Calculations on a thin (112̄0)-oriented layer of KCaCO₃F (~8 Å thick, outermost O replaced by S) with DFT-PBE yield an ionization potential (IP) of 5.24 eV.